Simulation summary

Q: What does r2SCAN on r2SCAN+rVV10 geometries give for a surface O atom (bonded to H and Si, and to Hf of the adsorbate; 0.3 Å below the adsorbate-free surface's top heavy atom) beside the adsorbed product of the step O-H* + O-Hf(OMe)3* → (O)2Hf(OMe)2* + MeOH (earlier: Hf(OMe)4 monomer binds at O-H and loses OMe as MeOH) on amorphous SiO2 with 4.1 OH groups/nm² (surface concentration Γ = 0.69 nm⁻²) (remark: one small patch, and a learned potential made the glass; the surface is metastable, as it has a lower form; the product may have lower forms)?
A: The Q_Bader of O (ground state) is -1.45 e and the final-state partial charge on O from Bader analysis, including the charge of the core hole is -1.03 e.